Simulation summary

Ba4SrPbCa2Se6S2 in P1 was studied in SCAN0 (remark: doubtful: it includes the strain energy of another functional's geometry), where its mixing energy relative to Ba2SrCaSe3S and Ba2PbCaSe3S in the P1 structure equals 0.442 meV/atom.